First-principles data

Mg1 S3 Ti1 in C2/c, no. 15 by HSE06 => computed electronic band gap 2.35 eV